At the r2SCAN level, In at the [-111] Σ13 (431) symmetric tilt grain boundary in fcc Cu (solute swapped for a Cu atom 1.3 Å from the plane of the boundary, one per 0.98 nm² of boundary area) (remark: this method missed its lab check) shows a segregation energy from a substitutional site in bulk Cu (negative if bound) of -0.47 eV. At the r2SCAN+rVV10 level, Ru at the coincidence interface of Cu(111) with two sheets of 2H-MoS2 (solute on the most open Cu site, one per 1.04 nm², 19:12 cell match, 6.6° rotation, MoS2 strain -0.2% and -0.2%) (remark: not checked against measurements; an idealized interface, with no sites tried inside the MoS2; the solute relaxes over 1 Å off that site) shows a segregation energy from a substitutional site in bulk Cu (negative if bound) of -0.47 eV. At the RPBE level, interfacial Mg at coincident Cu(111)/3C-SiC(-1-1-1) (C-terminated) (one impurity atom per 0.72 nm², near-coincidence match of 13:9 surface cells, in-plane rotation 13.9°, misfit accommodated by straining SiC -1.4% and -1.4%) (remark: not checked against measurements; an idealized interface, with no sites tried inside the SiC) shows a segregation energy from a substitutional site in bulk Cu (negative if bound) (most stable site) of -0.90 eV. According to r2SCAN, the Cu(111)/bcc Ta(110) CSL heterointerface containing Rh (1 solute per 0.78 nm², 14:10 surface unit cell match, twist angle 10.2°, Ta strain 3.1% and -2.7%) (remark: not checked against measurements; an idealized interface, with no sites tried inside the Ta) has a segregation energy from a substitutional site in bulk Cu (negative if bound) (most stable site) of -0.86 eV. According to r2SCAN, V at the Cu/TaN coincidence phase boundary, (111) plane of Cu against the N-terminated (0001) plane of WC-type TaN (on the highest-compression Cu site, 1 solute per 0.66 nm², 4:3 surface-cell ratio, 30° in-plane rotation, TaN under -0.6% and -0.6% strain) (remark: not checked against measurements; an idealized interface, with no sites tried inside the TaN; the two sides sheared, so it depends on the coverage) has a segregation energy from a substitutional site in bulk Cu (negative if bound) of -0.43 eV. According to r2SCAN, interfacial Ga in the Cu(111)/Si3N4(0001) coincidence interface (beta polymorph of Si3N4) (one impurity atom per 0.50 nm², near-coincidence match of 9:1 surface cells, in-plane rotation 0°, misfit accommodated by straining Si3N4 -0.3% and -0.3%) (remark: not checked against measurements; an idealized interface, with no sites tried inside the Si3N4) has a segregation energy from a substitutional site in bulk Cu (negative if bound) (most stable site) of -0.15 eV. According to RPBE, Mn at the Cu(111)/α-Al2O3(0001) coincidence interface with O-terminated α-Al2O3 (one impurity atom per 0.72 nm², near-coincidence match of 13:4 surface cells, in-plane rotation 13.9°, misfit accommodated by straining Al2O3 -4.2% and -4.2%) (remark: not checked against measurements; an idealized interface, with no sites tried inside the Al2O3; a lower, rearranged form isn't counted; the host has moments that may be an artifact) has a segregation energy from a substitutional site in bulk Cu (negative if bound) (most stable site) of -2.23 eV. At the RPBE level, Bi at the coincidence boundary between Cu (111) and hexagonal wurtzite AlN (0001) terminated by Al (one impurity atom per 0.72 nm², near-coincidence match of 13:9 surface cells, in-plane rotation 13.9°, misfit accommodated by straining AlN -2.2% and -2.2%) (remark: not checked against measurements; an idealized interface, with no sites tried inside the AlN) shows a segregation energy from a substitutional site in bulk Cu (negative if bound) (most stable site) of -0.77 eV. At the r2SCAN level, Ga at the Cu/TiN coincidence phase boundary with (111) planes facing each other and Ti-terminated TiN (one impurity atom per 0.66 nm², near-coincidence match of 4:3 surface cells, in-plane rotation 30°, misfit accommodated by straining TiN -2.4% and -2.4%) (remark: not checked against measurements; an idealized interface, with no sites tried inside the TiN) shows a segregation energy from a substitutional site in bulk Cu (negative if bound) (most stable site) of -0.31 eV. At the r2SCAN level, Co at the coincidence interface of Cu(111) with Mo(110) (substituting on the most compressed Cu site, one solute atom per 1.11 nm², matched at 10:8 surface cells, rotated by 5.3°, Mo strained by 0.3% and -1.7%) (remark: not checked against measurements; an idealized interface, with no sites tried inside the Mo) shows a segregation energy from a substitutional site in bulk Cu (negative if bound) of -0.01 eV. According to r2SCAN+rVV10, P at the coherent interface of Cu(111) with two sheets of h-BN (substituting on the most open Cu site, one solute atom per 0.66 nm², matched at 1:1 surface cells, rotated by 0°, BN strained by 0.7% and 0.7%) (remark: not checked against measurements; an idealized interface, with no sites tried inside the BN) has a segregation energy from a substitutional site in bulk Cu (negative if bound) of -1.03 eV. According to r2SCAN, Pt at the coincidence interface of Cu(111) with O-terminated α-quartz SiO2(0001) (substituting on the most compressed Cu site, one solute atom per 0.66 nm², matched at 4:1 surface cells, rotated by 0°, SiO2 strained by 2.8% and 2.8%) (remark: not checked against measurements; an idealized interface, with no sites tried inside the SiO2) has a segregation energy from a substitutional site in bulk Cu (negative if bound) of 0.09 eV.